DFT results

[PBEsol] tetragonal AgAu₂In [P4/mmm]: elastic stiffness coefficient c13 = 127.1 GPa, elastic stiffness coefficient c33 = 142.4 GPa, elastic stiffness coefficient c44 = 48.08 GPa, Poisson's ratio from the Hill-averaged bulk and shear moduli = 0.427, longitudinal sound velocity vl (polycrystalline) = 3.253 km/s, aggregate shear-wave velocity VS = 1.161 km/s
[rev-vdW-DF2] SrPb2Te3 [P-3m1]: elastic stiffness coefficient c13 = 29.84 GPa, elastic stiffness coefficient c33 = 58.05 GPa, elastic stiffness coefficient c44 = 36.29 GPa, Poisson's ratio from the Hill-averaged bulk and shear moduli = 0.252, longitudinal sound velocity vl (polycrystalline) = 3.221 km/s, aggregate shear-wave velocity VS = 1.856 km/s
[PBEsol] tetragonal Al₂FeIr₂PtTi₂ [P-4m2]: elastic stiffness coefficient c13 = 170.6 GPa, elastic stiffness coefficient c33 = 343.6 GPa, elastic stiffness coefficient c44 = 122.1 GPa, largest atomic spin magnetic moment = 0.188 μB, Poisson's ratio from the Hill-averaged bulk and shear moduli = 0.285, longitudinal sound velocity vl (polycrystalline) = 5.689 km/s
[PBEsol] trigonal HgS₆Se₂Zn₇ [P3m1]: elastic stiffness coefficient c13 = 44.50 GPa, elastic stiffness coefficient c33 = 136.3 GPa, elastic stiffness coefficient c44 = 24.96 GPa, Poisson's ratio from the Hill-averaged bulk and shear moduli = 0.319, longitudinal sound velocity vl (polycrystalline) = 4.676 km/s, aggregate shear-wave velocity VS = 2.410 km/s